First-principles data

RPBE on rescaled r2SCAN geometries predicts that an O interstitial defect in hafnium diboride (space group P6/mmm) (O absorbed from O₂ gas into its preferred site, coordinated to 1 B) (remark: not checked against measurements) has a solution energy without ZPE correction of 2.28 eV and a ZPE-corrected solution energy (ZPE from r2SCAN) of 2.37 eV.

r²SCAN gives P trapped at a vacancy in Pd (space group Fm-3m) (P next to 8 Pd, including the vacancy's formation, P taken from P2 gas) (remark: not checked against measurements; run without spin, though r2SCAN would give the crystal moments) a solution energy without ZPE correction of -1.96 eV and a zero-point-corrected energy of solution ΔE_sol of -1.95 eV.

r²SCAN predicts that a Pt interstitial defect in tungsten hemicarbide (space group P3̄1m) (remark: not checked against measurements) has a dissolution energy of Pt, referenced to bulk Pt of 4.46 eV.

RPBE on r2SCAN geometries gives a substitutional Ge atom in zirconium (space group P6₃/mmc) (remark: not checked against measurements) a dissolution energy of Ge, referenced to bulk Ge of -0.95 eV.

RPBE on r2SCAN geometries gives a vanadium interstitial defect in pentatitanium trisilicide (space group P6₃/mcm) (remark: not checked against measurements) a dissolution energy of V, referenced to bulk V of 2.45 eV.

PBEsol on r2SCAN geometries predicts that a Sb substitutional on Si in dinickel silicide (space group Pnma) (remark: not checked against measurements) has a dissolution energy of Sb with elemental bulk Sb and Si as reference states of 2.20 eV.

PBEsol on r2SCAN geometries gives a K substitutional on Os in OsAl (space group Pm3̄m) (remark: not checked against measurements) a dissolution energy of K with elemental bulk K and Os as reference states of 5.20 eV.

r²SCAN predicts that an Ir interstitial defect in trimolybdenum silicide (space group Pm3̄n) (remark: not checked against measurements) has a dissolution energy of Ir, referenced to bulk Ir of 5.78 eV.

r²SCAN predicts that interstitial Ag in amorphous Zn₂SiO₄ (q = +1 e, Fermi level in mid-gap, arithmetic mean over the global-minimum sites of the cells) (remark: not checked against measurements; a learned potential made the glass; the glass settled further in some cells) has a dissolution energy relative to bulk Ag of 0.34 eV and a solution energy with a gas-phase Ag atom as reference of -2.53 eV.

optB86b-vdW on r2SCAN geometries gives Bi on Os's site in Os (space group P63/mmc) (remark: not checked against measurements) a dissolution energy of Bi, referenced to bulk Bi of 4.18 eV.

RPBE on r2SCAN geometries predicts that a Ca substitutional on Ta in tantalum disilicide (space group P6₂22) (element-rich limits at μi = μi(pure element) or where a vacancy formation energy reaches zero, other compounds neglected) (remark: not checked against measurements) has a solution energy of Ca under Ta-rich conditions, relative to bulk Ca of 2.78 eV and a solution energy of Ca under Si-rich conditions, relative to bulk Ca of 1.45 eV.

DD-PBE0 on r2SCAN geometries gives an extra Ba atom in porous organosilicate glass (SiCOH) with two methyl groups to three Si (defect charge 0, energetically preferred site of each cell, arithmetic mean over cells) (remark: not checked against measurements; the glass is a bond-switching model) a solution energy with a gas-phase Ba atom as reference of -1.41 eV.

DD-PBE0 on r2SCAN geometries gives interstitial Ag in amorphous AlN (q = -1 e, Fermi level in mid-gap, arithmetic mean over the global-minimum sites of the cells) (remark: not checked against measurements; a learned potential made the glass) a solution energy with a gas-phase Ag atom as reference of 0.72 eV.

PBEsol on r2SCAN geometries predicts that a Nb substitutional on Si in trinickel silicide (space group Pm3̄m) (remark: not checked against measurements) has a dissolution energy of Nb with elemental bulk Nb and Si as reference states of 1.20 eV.

PBE0-D3(BJ) on r2SCAN+rVV10 geometries predicts that one H2 molecule in amorphous Ta3N5 (at one cell's lowest site, centred 2.31 Å from the nearest atom of the undisturbed glass, closest contact H to N 2.12 Å) (remark: not checked against measurements; a learned potential made the glass; for the intact gas, which may also react with the glass) has a dissolution energy (referenced to the free gas, negative if favorable) of 0.17 eV.

r²SCAN gives interstitial Ni in a-SiCN:H with 21 at.% H (q = +3 e, Fermi level in mid-gap, arithmetic mean over the global-minimum sites of the cells) (remark: not checked against measurements; the glass is a bond-switching model; the guest binds to a flaw of the glass in some cells; the glass settled further in some cells; charge or spin leaves the guest in some cells) a dissolution energy relative to bulk Ni of 3.94 eV and a solution energy with a gas-phase Ni atom as reference of -0.65 eV.

r²SCAN gives nitrogen trapped by the vanadium vacancy in vanadium disilicide (space group P6₂22) (N coordinated by 4 Si, vacancy formation energy included, N referenced to N₂ gas and removed V to elemental V) (remark: not checked against measurements) a solution energy without ZPE correction of 4.32 eV and a zero-point-corrected energy of solution ΔE_sol of 4.33 eV.

r²SCAN predicts that a Hf substitutional on Au in gold dialuminide (space group Fm3̄m) (element-rich limits at μi = μi(pure element) or where a vacancy formation energy reaches zero, other compounds neglected) (remark: not checked against measurements) has a solution energy of Hf under Au-rich conditions, relative to bulk Hf of 3.91 eV and a solution energy of Hf under Al-rich conditions, relative to bulk Hf of 2.46 eV.

r²SCAN predicts that interstitial La in amorphous Al₃O₃N (q = +2 e, Fermi level in mid-gap, arithmetic mean over the global-minimum sites of the cells) (remark: not checked against measurements; a learned potential made the glass; charge or spin leaves the guest in some cells) has a dissolution energy relative to bulk La of -1.05 eV and a solution energy with a gas-phase La atom as reference of -4.98 eV.

RPBE on r2SCAN geometries predicts that an In substitutional on Zr in zirconium boride (space group P6/mmm) (element-rich limits at μi = μi(pure element) or where a vacancy formation energy reaches zero, other compounds neglected) (remark: not checked against measurements; may not be converged with the cell's size) has a solution energy of In under Zr-rich conditions, relative to bulk In of 5.67 eV and a solution energy of In under B-rich conditions, relative to bulk In of 2.68 eV.

optB86b-vdW on r2SCAN geometries predicts that a Ga interstitial defect in iridium(IV) oxide (space group P4₂/mnm) (remark: not checked against measurements) has a dissolution energy of Ga, referenced to bulk Ga of 2.31 eV.

RPBE on r2SCAN geometries gives a substitutional Cd atom in hafnium metal (space group P6₃/mmc) (remark: not checked against measurements) a dissolution energy of Cd, referenced to bulk Cd of 0.18 eV.

RPBE on rescaled r2SCAN geometries predicts that Cl trapped at a vacancy of Al in NbAl3 (space group I4/mmm) (the lowest of the inequivalent Al sites, Cl next to 4 Nb and 8 Al, including the vacancy's formation, Cl taken from Cl2 gas, removed Al referred to the pure element) (remark: not checked against measurements) has a solution energy without ZPE correction of 3.19 eV and a ZPE-corrected solution energy (ZPE from r2SCAN) of 3.20 eV.

r²SCAN gives Nb on Ni's site in NiSi2 (space group Fm-3m) (rich limits set by the pure elements or spontaneous vacancies, ignoring other compounds) (remark: not checked against measurements) a solution energy of Nb under Ni-rich conditions, relative to bulk Nb of 2.19 eV and a solution energy of Nb under Si-rich conditions, relative to bulk Nb of 1.86 eV.

r²SCAN gives interstitial Li in TiC (space group Fm-3m) (remark: not checked against measurements) a dissolution energy of Li, referenced to bulk Li of 3.76 eV.

r2SCAN on r2SCAN+rVV10 geometries predicts that one N2 molecule in amorphous GeSe (at one cell's lowest site, centred 3.34 Å from the nearest atom of the undisturbed glass, closest contact N to Ge 3.35 Å) (remark: not checked against measurements; a learned potential made the glass) has a dissolution energy (referenced to the free gas, negative if favorable) of 0.04 eV.

PBEsol on r2SCAN geometries gives interstitial Cr in MoP (space group P-6m2) (remark: not checked against measurements) a dissolution energy of Cr, referenced to bulk Cr of 4.78 eV.

RPBE on r2SCAN geometries predicts that a Cr substitutional on Zr in zirconium disilicide (space group Cmcm) (remark: not checked against measurements; may not be converged with the cell's size) has a dissolution energy of Cr with elemental bulk Cr and Zr as reference states of 2.74 eV.

PBE0-D3(BJ) on r2SCAN+rVV10 geometries predicts that one H2O molecule in non-crystalline LaAlO₃ (guest in the most stable position of one cell, its centre 2.4 Å from the nearest atom of the empty glass, nearest guest–host pair H–O at 1.48 Å) (remark: not checked against measurements; a learned potential made the glass; for the intact gas, which may also react with the glass) has a dissolution energy (referenced to the free gas, negative if favorable) of -0.72 eV.

r2SCAN+rVV10 on r2SCAN geometries predicts that interstitial Sn in amorphous Ta₃N₅ (q = +3 e, Fermi level in mid-gap, arithmetic mean over the global-minimum sites of the cells) (remark: not checked against measurements; a learned potential made the glass; charge or spin leaves the guest in some cells) has a dissolution energy relative to bulk Sn of -1.08 eV and a solution energy with a gas-phase Sn atom as reference of -4.47 eV.

r²SCAN gives Zr on Re's site in Re (space group P63/mmc) (remark: not checked against measurements) a dissolution energy of Zr, referenced to bulk Zr of 1.14 eV.

r²SCAN gives interstitial Mg in V2N (space group P-31m) (remark: not checked against measurements; it pushes an atom of V off its site) a dissolution energy of Mg, referenced to bulk Mg of 6.71 eV.